First-principles data

trigonal Cu2MgCaP2 [P-3m1] by r2SCAN → ΔE_f -0.7 eV atom⁻¹
orthorhombic LaCaSi2 [Cmcm], (001) facet, 9.8 Å film by r2SCAN+D3(BJ) → work function 3.8 eV